LaCl3(10-10) surface, reaction La* + PF3(g) → La(PF3)* at a top La atom (originally bonded to 8 Cl), cell area 1.96 nm²
functional: RPBE//r2SCAN+rVV10
remark: not checked against measurements
reaction energy of ligand uptake: 0.08 eV

ScF3(100) at its sixfold site, reaction ScBr2* + F* + HBr(g) → ScBr3* + HF(g) at a top Sc atom (originally bonded to 6 F), 1.62 nm² cell
functional: r2SCAN+rVV10
remark: not checked against measurements; a state may be metastable
reaction energy of ligand uptake: 0.65 eV